Relaxed structures from a DFT study of B on S's site in Ge4SeS3 (P-1)

They can include metastable forms and reference structures, such as a clean host or a free molecule. Learned potentials proposed many of the starting structures, and made any amorphous part.

A periodic cell (BGe32S23Se8, charge +1), relaxed in r2SCAN+rVV10 with forces of up to 0.17 eV/Å left:
64
Lattice="2.3529 -11.3034 -0.0003 -11.5463 -0.0593 -0.0006 -3.515 2.8268 -10.6645" pbc="T T T"
Ge -4.775 -4.376 -9.978
Ge -1.277 -7.228 -9.874
Ge -6.783 -7.418 -9.426
Ge -8.195 -1.866 -9.389
Ge -2.293 -1.744 -9.369
Ge -5.699 0.877 -9.409
Ge -11.422 1.039 -9.356
S -3.484 -8.034 -9.248
S -9.147 -7.838 -9.078
S -6.947 -4.992 -9.116
S -4.706 -2.108 -9.105
S -13.861 0.634 -9.108
S -8.105 0.584 -9.093
Ge -10.828 -4.778 -8.997
S -10.577 -2.269 -8.978
B -1.342 -5.716 -8.336
S -3.07 -5.244 -7.665
Se -0.573 -7.463 -7.119
Se -6.21 -7.731 -6.951
S -5.152 0.638 -6.989
S -10.912 0.699 -6.992
Ge -3.625 -7.571 -6.915
S -9.621 -5.06 -6.883
Se -7.601 -2.122 -6.899
Se -1.81 -1.992 -6.84
Ge -2.822 1.146 -6.795
Ge -9.568 -7.433 -6.719
Ge -7.264 -4.626 -6.723
Ge -5.075 -1.797 -6.695
Ge -8.525 1.022 -6.725
Ge -10.833 -1.678 -6.65
Ge -1.262 -4.421 -6.351
Ge -4.162 -9.516 -3.986
Ge -1.931 -6.732 -3.964
Ge -3.072 -1.065 -3.968
Ge -9.871 -9.562 -3.938
Ge -7.689 -6.791 -3.928
Ge -11.043 -3.876 -3.895
Ge -5.347 -3.837 -3.878
Ge -8.872 -1.129 -3.922
S -1.763 -9.12 -3.721
Se -10.98 -6.426 -3.722
Se -5.184 -6.367 -3.702
Se -12.12 -0.76 -3.658
Se -6.363 -0.73 -3.727
S -7.52 -9.191 -3.629
S -8.665 -3.536 -3.609
S -2.955 -3.47 -3.612
S -4.577 -9.194 -1.611
S -3.506 -0.623 -1.606
S 1.127 -9.104 -1.54
S -8.104 -6.364 -1.549
S -2.381 -6.292 -1.533
S -0.003 -3.57 -1.534
S -5.803 -3.513 -1.52
S -9.248 -0.715 -1.531
Ge -1.298 -9.534 -1.366
Ge -6.972 -9.612 -1.258
Ge -10.468 -6.73 -1.269
Ge -8.197 -3.928 -1.25
Ge -2.404 -3.841 -1.261
Ge -4.789 -6.799 -1.203
Ge -5.87 -1.08 -1.216
Ge -11.601 -1.171 -1.138

A periodic cell (BGe32S23Se8, charge +3), relaxed in r2SCAN+rVV10 with forces of up to 0.15 eV/Å left:
64
Lattice="2.3529 -11.3034 -0.0003 -11.5463 -0.0593 -0.0006 -3.515 2.8268 -10.6645" pbc="T T T"
Ge -10.873 -5.996 -9.905
Ge -2.36 -1.75 -9.472
Ge -11.622 1.028 -9.487
Ge -1.136 -7.827 -9.432
Ge -6.864 -7.373 -9.426
Ge -4.542 -4.542 -9.361
Ge -7.928 -1.87 -9.377
Ge -5.773 1.081 -9.376
S -3.556 -7.77 -9.108
S -9.353 -7.712 -9.055
S -6.938 -4.976 -9.079
S -10.361 -2.634 -9.068
S -4.731 -2.125 -9.114
S -13.951 0.612 -9.088
S -8.119 0.551 -9.114
B -10.105 -4.417 -8.737
S -10.995 0.561 -7.156
Se -6.443 -7.836 -6.953
S -9.821 -4.947 -7.011
Se -1.813 -2.077 -6.957
S -5.224 0.701 -7.004
Se -0.696 -7.67 -6.94
S -4.141 -4.95 -6.947
Se -7.529 -2.154 -6.883
Ge -8.638 0.934 -6.775
Ge -3.928 -7.373 -6.722
Ge -7.311 -4.653 -6.687
Ge -10.854 -1.818 -6.712
Ge -5.019 -1.689 -6.714
Ge -2.861 1.077 -6.66
Ge -9.748 -7.399 -6.632
Ge -2.02 -4.4 -5.93
Ge -4.043 -9.558 -4.124
Ge -5.434 -3.874 -3.972
Ge -8.833 -1.111 -3.989
Ge -3.122 -0.994 -4
Ge -9.934 -9.505 -3.922
Ge -1.916 -6.759 -3.94
Ge -7.69 -6.72 -3.892
Ge -11.108 -3.827 -3.907
Se -10.976 -6.352 -3.773
Se -6.323 -0.769 -3.764
Se -12.145 -0.71 -3.773
S -1.696 -9.154 -3.694
Se -5.187 -6.38 -3.719
S -3.008 -3.458 -3.748
S -7.519 -9.137 -3.593
S -8.737 -3.501 -3.596
S -4.467 -9.186 -1.686
S 1.174 -9.131 -1.576
S -2.289 -6.323 -1.572
S -5.789 -3.543 -1.596
S -0.022 -3.484 -1.559
S -3.462 -0.671 -1.617
Ge -6.702 -9.618 -1.51
S -8.114 -6.369 -1.529
S -9.256 -0.615 -1.545
Ge -1.215 -9.558 -1.303
Ge -10.495 -6.774 -1.282
Ge -8.161 -3.947 -1.262
Ge -2.388 -3.924 -1.288
Ge -5.841 -1.109 -1.252
Ge -0.16 -1.031 -1.268
Ge -4.667 -6.744 -1.23

A periodic cell (BGe32S23Se8, charge -2, atomic moments summing to 0.6 μB), relaxed in r2SCAN+rVV10 with forces of up to 0.18 eV/Å left:
64
Lattice="2.3529 -11.3034 -0.0003 -11.5463 -0.0593 -0.0006 -3.515 2.8268 -10.6645" pbc="T T T"
Ge -12.633 -7.269 -9.461
Ge -8.05 -1.781 -9.452
Ge -6.931 -7.422 -9.436
Ge -10.519 -4.626 -9.416
Ge -4.527 -4.63 -9.41
Ge -2.22 -1.767 -9.416
Ge -5.687 1.05 -9.391
Ge -11.493 1.089 -9.391
B -12.569 -5.151 -9.21
S -3.457 -7.863 -9.113
S -6.942 -4.999 -9.117
S -10.398 -2.187 -9.097
S -4.59 -2.215 -9.105
S -13.872 0.611 -9.121
S -8.088 0.645 -9.089
S -9.275 -7.83 -9.043
S -3.923 -5.028 -7.109
Ge -1.453 -4.775 -7.122
Se -0.633 -7.793 -6.96
S -9.786 -4.973 -7.05
Se -1.73 -2.196 -6.97
Se -7.512 -2.148 -6.956
S -5.143 0.617 -7.032
S -10.969 0.656 -7.03
Se -6.383 -7.778 -6.946
Ge -3.849 -7.401 -6.764
Ge -7.411 -4.676 -6.757
Ge -2.763 0.996 -6.753
Ge -10.814 -1.762 -6.732
Ge -5 -1.782 -6.738
Ge -8.604 1.012 -6.726
Ge -9.737 -7.33 -6.554
Ge -1.822 -6.72 -4.054
Ge -4.118 -9.483 -3.973
Ge -11.111 -3.974 -4.048
Ge -5.32 -3.85 -3.965
Ge -3.095 -1.098 -3.961
Ge -9.962 -9.487 -3.883
Ge -8.898 -1.136 -3.947
Ge -7.768 -6.73 -3.849
Se -10.917 -6.424 -3.762
Se -6.382 -0.712 -3.763
S -1.746 -9.153 -3.677
Se -5.202 -6.359 -3.733
S -8.725 -3.531 -3.671
S -2.951 -3.497 -3.674
Se -12.146 -0.738 -3.75
S -7.587 -9.129 -3.611
S -4.615 -9.167 -1.607
S -2.29 -6.319 -1.645
S -5.812 -3.488 -1.598
S -0.016 -3.513 -1.637
S -9.282 -0.677 -1.585
S -3.52 -0.664 -1.596
S 1.141 -9.231 -1.514
S -8.012 -6.295 -1.485
Ge -1.232 -9.524 -1.305
Ge -8.221 -3.912 -1.301
Ge -2.374 -3.923 -1.326
Ge -5.881 -1.081 -1.262
Ge -7.008 -9.56 -1.247
Ge -4.653 -6.738 -1.229
Ge -0.118 -1.083 -1.221
Ge -10.019 -7.152 -0.19

A periodic cell (BGe32S23Se8, atomic moments summing to 0.7 μB), relaxed in r2SCAN+rVV10 with forces of up to 0.24 eV/Å left:
64
Lattice="2.3529 -11.3034 -0.0003 -11.5463 -0.0593 -0.0006 -3.515 2.8268 -10.6645" pbc="T T T"
Ge -6.901 -7.422 -9.452
Ge -4.565 -4.561 -9.476
Ge -8.024 -1.772 -9.452
Ge -2.314 -1.749 -9.47
Ge -1.133 -7.216 -9.361
Ge -10.478 -4.561 -9.363
Ge -5.66 1.021 -9.395
Ge -11.48 1.071 -9.399
B -12.516 -5.169 -9.206
S -3.408 -7.86 -9.122
S -6.926 -4.985 -9.121
S -10.389 -2.213 -9.078
S -4.653 -2.176 -9.095
S -13.877 0.597 -9.127
S -8.06 0.648 -9.092
S -9.243 -7.84 -9.041
S -3.91 -5.017 -7.163
S -9.763 -4.971 -7.067
Ge -1.485 -4.764 -7.076
Se -6.347 -7.773 -6.963
Se -0.598 -7.794 -6.986
Se -1.755 -2.191 -7.04
Se -7.529 -2.134 -6.952
S -5.147 0.632 -7.024
S -10.956 0.655 -7.046
Ge -3.831 -7.388 -6.745
Ge -7.382 -4.648 -6.745
Ge -5.023 -1.767 -6.694
Ge -10.843 -1.747 -6.691
Ge -8.581 1.008 -6.723
Ge -2.77 0.962 -6.738
Ge -9.682 -7.337 -6.612
Ge -4.132 -9.469 -3.981
Ge -1.871 -6.676 -3.997
Ge -11.136 -3.951 -4.022
Ge -8.898 -1.139 -3.967
Ge -9.951 -9.462 -3.917
Ge -7.795 -6.758 -3.883
Ge -5.377 -3.828 -3.938
Ge -3.128 -1.064 -3.943
Se -6.387 -0.7 -3.764
S -1.758 -9.107 -3.684
Se -10.972 -6.393 -3.741
Se -5.262 -6.335 -3.662
S -8.748 -3.539 -3.669
S -3.002 -3.466 -3.657
Se -12.163 -0.7 -3.741
S -7.577 -9.147 -3.63
S -4.616 -9.185 -1.608
S -2.328 -6.289 -1.6
S -5.87 -3.485 -1.575
S -0.046 -3.48 -1.607
S -9.268 -0.698 -1.599
S -3.528 -0.609 -1.584
S 1.132 -9.14 -1.515
S -8.102 -6.322 -1.482
Ge -7.001 -9.586 -1.277
Ge -1.259 -9.471 -1.318
Ge -8.27 -3.897 -1.306
Ge -2.418 -3.877 -1.316
Ge -5.903 -1.054 -1.26
Ge -4.678 -6.769 -1.174
Ge -11.65 -1.115 -1.241
Ge -9.932 -7.198 -0.203

A periodic cell (BGe32S23Se8, charge +2, atomic moments summing to 0.5 μB), relaxed in r2SCAN+rVV10 with forces of up to 0.14 eV/Å left:
64
Lattice="2.3529 -11.3034 -0.0003 -11.5463 -0.0593 -0.0006 -3.515 2.8268 -10.6645" pbc="T T T"
Ge -11.003 -5.926 -9.85
Ge -1.141 -7.845 -9.456
Ge -6.865 -7.37 -9.426
Ge -8.005 -1.877 -9.393
Ge -2.305 -1.799 -9.418
Ge -11.588 1.024 -9.443
Ge -5.778 1.097 -9.377
Ge -4.489 -4.557 -9.328
S -3.568 -7.752 -9.114
S -9.372 -7.71 -9.093
S -10.38 -2.552 -9.074
S -4.682 -2.135 -9.1
S -13.91 0.563 -9.079
S -8.127 0.563 -9.108
S -6.863 -4.99 -9.039
B -10.266 -4.368 -8.734
S -10.991 0.579 -7.12
Se -6.431 -7.826 -6.951
Se -0.688 -7.674 -6.954
S -9.784 -4.922 -7.047
S -5.218 0.704 -7.012
S -4.052 -4.967 -6.93
Se -7.518 -2.153 -6.897
Se -1.793 -2.089 -6.913
Ge -8.629 0.946 -6.764
Ge -9.728 -7.357 -6.689
Ge -3.902 -7.385 -6.728
Ge -7.327 -4.661 -6.656
Ge -10.842 -1.807 -6.717
Ge -5.025 -1.694 -6.724
Ge -2.856 1.076 -6.663
Ge -1.943 -4.425 -5.912
Ge -4.09 -9.549 -4.078
Ge -9.935 -9.517 -3.973
Ge -5.419 -3.884 -3.989
Ge -8.845 -1.113 -3.986
Ge -3.116 -1.01 -4.008
Ge -1.928 -6.755 -3.925
Ge -7.697 -6.72 -3.926
Ge -11.087 -3.845 -3.93
Se -10.977 -6.37 -3.78
Se -6.337 -0.76 -3.754
Se -12.144 -0.725 -3.792
S -1.731 -9.152 -3.688
S -7.534 -9.142 -3.663
Se -5.193 -6.388 -3.716
S -2.985 -3.472 -3.747
S -8.722 -3.505 -3.606
S -4.524 -9.18 -1.653
S 1.177 -9.142 -1.61
S -2.292 -6.324 -1.559
S -5.782 -3.545 -1.598
S -0.006 -3.5 -1.58
S -3.468 -0.67 -1.621
S -9.275 -0.616 -1.558
Ge -6.8 -9.583 -1.497
S -8.102 -6.375 -1.542
Ge -1.213 -9.561 -1.311
Ge -10.483 -6.783 -1.291
Ge -8.153 -3.952 -1.256
Ge -2.369 -3.923 -1.285
Ge -0.15 -1.045 -1.278
Ge -4.68 -6.743 -1.21
Ge -5.846 -1.113 -1.247

A periodic cell (BGe32S23Se8, charge +5), relaxed in r2SCAN+rVV10 with forces of up to 0.17 eV/Å left:
64
Lattice="2.3529 -11.3034 -0.0003 -11.5463 -0.0593 -0.0006 -3.515 2.8268 -10.6645" pbc="T T T"
Ge -10.803 -6.282 -9.885
Ge -2.584 -1.587 -9.757
Ge -6.747 -7.352 -9.505
Ge -11.643 1.09 -9.518
Ge -4.547 -4.532 -9.419
Ge -8.006 -1.932 -9.384
Ge -5.706 0.9 -9.332
S -3.241 -7.893 -9.127
S -6.913 -4.988 -9.099
S -10.493 -2.843 -9.089
S -4.825 -2.12 -9.15
S -8.087 0.518 -9.136
S -14.087 1.051 -9.082
Ge -0.974 -7.899 -9.034
S -9.2 -7.751 -9.001
B -10.302 -4.555 -8.598
Se -1.925 -1.971 -7.16
S -11.004 0.591 -7.203
Se -6.291 -7.851 -7.036
S -9.775 -5.048 -6.954
S -4.1 -4.961 -7
Se -7.585 -2.192 -6.91
S -5.234 0.658 -6.94
Ge -8.615 0.913 -6.811
Se -0.588 -7.65 -6.677
Ge -3.815 -7.364 -6.692
Ge -7.233 -4.672 -6.703
Ge -10.986 -1.785 -6.747
Ge -5.063 -1.737 -6.683
Ge -9.604 -7.471 -6.517
Ge -2.872 0.985 -6.548
Ge -2.023 -4.262 -5.998
Ge -4.057 -9.559 -4.098
Ge -8.812 -1.135 -4.053
Ge -5.449 -3.873 -4.004
Ge -3.152 -0.966 -3.981
Ge -9.953 -9.464 -3.878
Ge -7.677 -6.724 -3.93
Ge -1.962 -6.698 -3.889
Ge -11.11 -3.794 -3.908
S -3.03 -3.418 -3.779
Se -6.309 -0.768 -3.76
Se -12.153 -0.684 -3.79
Se -5.185 -6.383 -3.745
Se -11.008 -6.307 -3.702
S -7.538 -9.147 -3.603
S -1.718 -9.103 -3.641
S -8.742 -3.518 -3.642
S -4.512 -9.191 -1.66
Ge -6.716 -9.719 -1.566
S -8.067 -6.364 -1.578
S -2.323 -6.287 -1.553
S -5.791 -3.558 -1.621
S -9.263 -0.68 -1.604
S -3.458 -0.656 -1.607
S 1.181 -9.047 -1.524
S -0.096 -3.377 -1.538
Ge -1.208 -9.538 -1.285
Ge -10.413 -6.695 -1.276
Ge -8.164 -3.942 -1.316
Ge -2.472 -3.873 -1.316
Ge -0.195 -0.939 -1.32
Ge -4.715 -6.718 -1.249
Ge -5.841 -1.134 -1.25

A periodic cell (BGe32S23Se8, charge +4, atomic moments summing to 0.6 μB), relaxed in r2SCAN+rVV10 with forces of up to 0.14 eV/Å left:
64
Lattice="2.3529 -11.3034 -0.0003 -11.5463 -0.0593 -0.0006 -3.515 2.8268 -10.6645" pbc="T T T"
Ge -10.814 -6.102 -9.91
Ge -2.461 -1.653 -9.586
Ge -6.81 -7.366 -9.457
Ge -11.636 1.046 -9.502
Ge -4.534 -4.535 -9.385
Ge -7.962 -1.912 -9.376
Ge -5.755 0.969 -9.357
Ge -1.079 -7.874 -9.333
S -3.422 -7.859 -9.124
S -6.913 -4.986 -9.08
S -10.419 -2.708 -9.067
S -4.778 -2.124 -9.12
S -8.115 0.523 -9.121
S -14.016 0.764 -9.084
S -9.286 -7.721 -9.036
B -10.19 -4.457 -8.666
S -11.011 0.58 -7.172
Se -6.372 -7.847 -6.99
S -9.8 -4.987 -6.98
S -4.108 -4.974 -6.973
Se -1.869 -2.04 -7.037
S -5.236 0.673 -6.974
Se -0.655 -7.663 -6.888
Se -7.559 -2.179 -6.889
Ge -8.636 0.92 -6.79
Ge -3.865 -7.389 -6.713
Ge -7.272 -4.666 -6.686
Ge -10.927 -1.795 -6.717
Ge -5.041 -1.718 -6.692
Ge -9.698 -7.432 -6.591
Ge -2.871 1.047 -6.618
Ge -2.015 -4.35 -5.96
Ge -4.04 -9.56 -4.123
Ge -5.438 -3.874 -3.981
Ge -8.822 -1.12 -4.021
Ge -3.137 -0.988 -3.989
Ge -9.946 -9.479 -3.902
Ge -7.685 -6.71 -3.902
Ge -1.935 -6.729 -3.922
Ge -11.113 -3.797 -3.892
Se -10.993 -6.324 -3.759
S -3.015 -3.444 -3.754
Se -6.316 -0.77 -3.761
Se -12.145 -0.692 -3.751
S -1.697 -9.127 -3.677
Se -5.185 -6.38 -3.725
S -7.529 -9.132 -3.601
S -8.743 -3.503 -3.607
S -4.474 -9.189 -1.686
S 1.178 -9.091 -1.556
S -2.303 -6.302 -1.566
S -5.792 -3.551 -1.602
S -3.46 -0.669 -1.612
S -9.257 -0.633 -1.565
Ge -6.695 -9.652 -1.547
S -8.101 -6.362 -1.543
S -0.055 -3.414 -1.523
Ge -1.21 -9.552 -1.299
Ge -10.472 -6.733 -1.289
Ge -8.163 -3.944 -1.277
Ge -2.432 -3.891 -1.294
Ge -0.157 -0.968 -1.275
Ge -4.682 -6.735 -1.238
Ge -5.84 -1.121 -1.249

A periodic cell (BGe32S23Se8, charge -3), relaxed in r2SCAN+rVV10 with forces of up to 0.15 eV/Å left:
64
Lattice="2.3529 -11.3034 -0.0003 -11.5463 -0.0593 -0.0006 -3.515 2.8268 -10.6645" pbc="T T T"
Ge -4.925 -4.227 -10.537
Ge -8.023 -1.813 -9.487
Ge -6.838 -7.419 -9.424
Ge -1.122 -7.37 -9.383
Ge -10.312 -4.704 -9.366
Ge -2.268 -1.754 -9.42
Ge -5.643 1.035 -9.391
Ge -11.45 0.993 -9.342
S -7.045 -5.072 -9.166
S -4.615 -2.027 -9.166
S -9.217 -7.918 -9.058
S -10.388 -2.253 -9.086
S -13.821 0.621 -9.058
S -8.052 0.614 -9.084
S -3.448 -7.836 -9.016
S -12.698 -5.042 -8.999
S -9.743 -5.066 -6.981
Se -7.489 -2.203 -6.986
S -10.889 0.581 -6.994
S -5.127 0.622 -6.972
Se -6.341 -7.812 -6.923
Se -0.587 -7.762 -6.894
S -3.964 -5.033 -6.925
Se -1.768 -2.12 -6.916
Ge -7.316 -4.731 -6.816
Ge -4.966 -1.818 -6.806
Ge -9.62 -7.454 -6.686
Ge -10.798 -1.831 -6.728
Ge -8.508 0.98 -6.724
Ge -2.785 1.015 -6.672
Ge -3.807 -7.338 -6.583
Ge -1.69 -4.684 -6.565
Ge -5.231 -3.93 -4.069
Ge -9.942 -9.534 -3.938
Ge -4.157 -9.506 -3.925
Ge -7.703 -6.754 -3.904
Ge -11.055 -3.904 -3.938
Ge -8.819 -1.164 -3.943
Ge -3.107 -1.107 -3.914
S -1.814 -9.095 -3.663
Se -11.001 -6.418 -3.737
Se -5.198 -6.421 -3.69
S -8.649 -3.555 -3.665
Se -12.135 -0.75 -3.708
Se -6.328 -0.762 -3.748
S -7.58 -9.165 -3.632
S -2.917 -3.484 -3.627
Ge -2.056 -6.612 -3.511
S -4.624 -9.218 -1.572
S 1.081 -9.107 -1.591
S -5.754 -3.552 -1.619
S 0.044 -3.509 -1.595
S -9.245 -0.702 -1.584
S -3.49 -0.654 -1.558
S -8.088 -6.342 -1.544
B -2.428 -6.219 -1.485
Ge -1.32 -9.507 -1.366
Ge -6.966 -9.574 -1.273
Ge -10.5 -6.746 -1.295
Ge -8.139 -3.919 -1.298
Ge -4.475 -6.658 -1.152
Ge -2.443 -4.116 -1.231
Ge -11.61 -1.204 -1.227
Ge -5.844 -1.148 -1.246

A periodic cell (BGe32S23Se8, charge -1), relaxed in r2SCAN+rVV10 with forces of up to 0.30 eV/Å left:
64
Lattice="2.3529 -11.3034 -0.0003 -11.5463 -0.0593 -0.0006 -3.515 2.8268 -10.6645" pbc="T T T"
Ge -4.989 -4.159 -10.452
Ge -10.32 -4.624 -9.454
Ge -8.049 -1.757 -9.482
Ge -6.724 -7.463 -9.41
Ge -1.054 -7.4 -9.377
Ge -2.254 -1.786 -9.414
Ge -11.415 0.969 -9.361
Ge -5.662 1.078 -9.397
S -6.877 -5.034 -9.208
S -4.631 -2.121 -9.169
S -9.132 -7.91 -9.109
S -10.429 -2.205 -9.081
S -13.813 0.584 -9.082
S -8.074 0.658 -9.084
S -3.407 -7.81 -9.027
S -12.664 -5.059 -9.017
S -9.652 -5.089 -7.096
Se -7.516 -2.172 -6.983
S -10.909 0.596 -6.991
S -5.121 0.593 -7.01
Se -6.307 -7.78 -6.905
Se -0.514 -7.776 -6.902
S -3.912 -5.048 -6.935
Se -1.775 -2.128 -6.92
Ge -9.53 -7.47 -6.757
Ge -7.274 -4.682 -6.805
Ge -5.001 -1.82 -6.756
Ge -10.805 -1.816 -6.703
Ge -8.529 0.994 -6.711
Ge -2.758 0.992 -6.708
Ge -3.764 -7.357 -6.604
Ge -1.641 -4.68 -6.576
Ge -4.102 -9.552 -3.982
Ge -5.25 -3.948 -4.032
Ge -9.944 -9.534 -3.944
Ge -7.734 -6.78 -3.888
Ge -11.112 -3.932 -3.895
Ge -8.847 -1.166 -3.931
Ge -3.098 -1.106 -3.935
Se -5.208 -6.458 -3.664
Se -12.136 -0.76 -3.728
Se -6.329 -0.792 -3.711
S -7.574 -9.177 -3.628
S -1.799 -9.062 -3.558
Ge -2.095 -6.615 -3.601
S -8.717 -3.561 -3.609
S -2.913 -3.503 -3.638
Se -11.078 -6.418 -3.525
S -4.642 -9.215 -1.595
S 1.139 -9.169 -1.555
S -5.752 -3.58 -1.606
S -9.273 -0.708 -1.569
S -3.451 -0.705 -1.554
S -8.052 -6.373 -1.519
B -2.469 -6.201 -1.479
S -0.079 -3.481 -1.549
Ge -7.019 -9.598 -1.276
Ge -1.239 -9.578 -1.257
Ge -2.414 -4.082 -1.3
Ge -8.133 -3.947 -1.26
Ge -4.465 -6.873 -1.223
Ge -5.817 -1.178 -1.22
Ge -0.123 -1.07 -1.223
Ge -10.416 -6.847 -1.076

A periodic cell (BGe32S23Se8, charge +1), relaxed in r2SCAN+rVV10 with forces of up to 0.14 eV/Å left:
64
Lattice="2.3529 -11.3034 -0.0003 -11.5463 -0.0593 -0.0006 -3.515 2.8268 -10.6645" pbc="T T T"
Ge -8.293 -1.699 -9.588
Ge -1.232 -7.375 -9.547
Ge -5.778 0.964 -9.486
Ge -6.917 -7.471 -9.422
Ge -10.48 -4.495 -9.43
Ge -13.622 -1.878 -9.406
Ge -4.531 -4.802 -9.328
Ge -11.47 1.007 -9.342
S -4.693 -2.39 -9.242
S -9.282 -7.865 -9.074
S -3.536 -7.869 -9.14
S -6.958 -5.064 -9.067
S -12.865 -5.047 -9.109
S -10.891 -2.128 -9.078
S -13.846 0.546 -9.093
S -8.157 0.649 -9.121
Se -7.699 -2.141 -7.071
S -5.234 0.569 -7.098
Se -0.602 -7.84 -6.953
S -4.083 -5.103 -6.954
S -9.87 -4.993 -7.047
S -11.02 0.628 -6.973
Se -6.39 -7.842 -6.904
Ge -3.894 -7.512 -6.764
Se -1.998 -2.173 -6.844
Ge -5.208 -1.819 -6.835
Ge -9.62 -7.39 -6.723
Ge -1.726 -4.684 -6.733
Ge -7.519 -4.621 -6.703
Ge -10.986 -1.798 -6.699
Ge -8.627 0.925 -6.699
Ge -2.862 0.881 -6.74
Ge -1.627 -6.965 -4.617
Ge -10.949 -3.899 -4.116
Ge -9.793 -9.475 -3.953
Ge -8.825 -1.111 -3.96
Ge -4.08 -9.486 -3.924
Ge -7.455 -6.761 -3.894
Ge -3.034 -1.083 -3.868
S -1.66 -9.247 -3.761
Se -10.856 -6.414 -3.787
Ge -5.09 -3.95 -3.784
Se -12.091 -0.697 -3.751
S -8.614 -3.522 -3.672
Se -6.332 -0.724 -3.749
S -7.407 -9.17 -3.621
Se -4.963 -6.395 -3.4
S -2.687 -3.541 -3.432
B -1.785 -3.975 -1.886
S -0.03 -3.466 -1.701
S 1.223 -9.127 -1.57
S -8.093 -6.324 -1.557
S -9.245 -0.698 -1.579
S -4.482 -9.211 -1.506
S -5.758 -3.492 -1.492
S -3.472 -0.628 -1.531
Ge -1.198 -9.489 -1.369
Ge -6.896 -9.584 -1.261
Ge -10.47 -6.765 -1.255
Ge -8.165 -3.905 -1.3
Ge -11.609 -1.07 -1.274
Ge -5.863 -1.042 -1.23
Ge -4.616 -6.829 -0.783
Ge -2.641 -5.048 -0.441

A periodic cell (BGe32S23Se8, charge +3), relaxed in r2SCAN+rVV10:
64
Lattice="2.3529 -11.3034 -0.0003 -11.5463 -0.0593 -0.0006 -3.515 2.8268 -10.6645" pbc="T T T"
Ge -1.151 -7.361 -9.535
Ge -2.264 -1.711 -9.466
Ge -6.894 -7.387 -9.44
Ge -10.201 -4.72 -9.333
Ge -4.497 -4.64 -9.33
Ge -11.477 1.038 -9.345
Ge -5.668 1.051 -9.348
Ge -8.089 -1.515 -9.186
S -9.253 -7.843 -9.05
S -3.481 -7.824 -9.118
S -12.669 -5.024 -9.125
S -6.925 -4.958 -9.1
S -10.296 -2.212 -9.136
S -4.608 -2.223 -9.12
S -13.88 0.624 -9.064
S -8.114 0.762 -8.983
S -3.968 -5.017 -6.99
Se -1.696 -2.161 -7.006
S -10.989 0.635 -6.977
S -5.15 0.627 -7.003
Se -6.373 -7.752 -6.917
Se -0.55 -7.809 -6.918
S -9.748 -5.021 -6.945
Se -7.453 -2.15 -6.943
Ge -3.859 -7.432 -6.755
Ge -1.582 -4.669 -6.768
Ge -4.929 -1.765 -6.756
Ge -9.555 -7.431 -6.663
Ge -7.361 -4.703 -6.726
Ge -10.76 -1.76 -6.705
Ge -2.777 0.944 -6.695
Ge -8.64 1.045 -6.553
Ge -1.64 -7.076 -4.617
Ge -4.054 -9.616 -3.965
Ge -9.835 -9.529 -3.96
Ge -7.634 -6.821 -4.016
Ge -11.097 -3.972 -3.992
Ge -5.227 -3.952 -4.029
Ge -8.898 -1.183 -3.865
Ge -3.095 -0.996 -3.94
Se -12.138 -0.764 -3.786
S -1.631 -9.361 -3.74
S -7.458 -9.221 -3.676
Se -5.111 -6.454 -3.702
S -2.822 -3.541 -3.677
Se -6.368 -0.841 -3.674
Se -10.961 -6.464 -3.643
S -8.76 -3.571 -3.519
B -2.235 -3.702 -1.953
S -4.515 -9.243 -1.582
S -8.078 -6.412 -1.596
S -5.598 -3.618 -1.623
S -0.45 -3.519 -1.624
S 1.255 -9.218 -1.54
S -9.342 -0.742 -1.535
S -3.42 -0.692 -1.539
Ge -6.951 -9.64 -1.306
Ge -1.163 -9.553 -1.324
Ge -0.207 -0.984 -1.281
Ge -5.107 -6.92 -1.219
Ge -8.14 -4.06 -1.186
Ge -5.778 -1.114 -1.195
Ge -10.415 -6.872 -1.129
Ge -3.628 -4.79 -0.8

A periodic cell (BGe32S23Se8, charge -2, atomic moments summing to 0.6 μB), relaxed in r2SCAN+rVV10 with forces of up to 0.11 eV/Å left:
64
Lattice="2.3529 -11.3034 -0.0003 -11.5463 -0.0593 -0.0006 -3.515 2.8268 -10.6645" pbc="T T T"
Ge -4.97 -4.21 -10.495
Ge -8.034 -1.781 -9.493
Ge -6.804 -7.437 -9.427
Ge -1.107 -7.375 -9.387
Ge -10.33 -4.669 -9.404
Ge -2.26 -1.767 -9.428
Ge -11.447 0.988 -9.366
Ge -5.659 1.068 -9.4
S -6.975 -5.05 -9.201
S -4.619 -2.084 -9.181
S -9.198 -7.91 -9.088
S -10.407 -2.231 -9.092
S -13.826 0.613 -9.073
S -8.068 0.639 -9.09
S -3.447 -7.821 -9.028
S -12.697 -5.041 -9.016
S -9.708 -5.069 -7.034
Se -7.506 -2.185 -6.992
S -10.908 0.592 -7.006
S -5.133 0.612 -7.006
Se -6.338 -7.797 -6.925
Se -0.562 -7.77 -6.908
S -3.948 -5.034 -6.935
Se -1.777 -2.125 -6.925
Ge -7.301 -4.703 -6.824
Ge -4.986 -1.816 -6.802
Ge -9.589 -7.455 -6.725
Ge -10.809 -1.817 -6.728
Ge -8.532 0.988 -6.723
Ge -2.781 1.006 -6.695
Ge -3.8 -7.34 -6.6
Ge -1.673 -4.682 -6.583
Ge -5.232 -3.939 -4.063
Ge -9.949 -9.53 -3.951
Ge -4.135 -9.528 -3.958
Ge -7.711 -6.767 -3.908
Ge -11.087 -3.906 -3.935
Ge -8.84 -1.162 -3.944
Ge -3.104 -1.116 -3.93
Se -11.029 -6.408 -3.665
Se -5.194 -6.437 -3.698
Se -6.338 -0.77 -3.735
Se -12.142 -0.749 -3.724
S -7.581 -9.172 -3.642
S -1.807 -9.083 -3.62
Ge -2.075 -6.614 -3.566
S -8.687 -3.555 -3.648
S -2.909 -3.502 -3.638
S -4.641 -9.205 -1.589
S 1.105 -9.134 -1.582
S -5.755 -3.558 -1.623
S -0.012 -3.498 -1.58
S -9.26 -0.696 -1.584
S -3.471 -0.679 -1.566
S -8.067 -6.356 -1.549
B -2.437 -6.225 -1.483
Ge -7.006 -9.575 -1.281
Ge -1.284 -9.543 -1.317
Ge -2.403 -4.104 -1.264
Ge -8.13 -3.93 -1.289
Ge -10.459 -6.781 -1.214
Ge -4.475 -6.776 -1.205
Ge -11.638 -1.168 -1.232
Ge -5.832 -1.161 -1.241
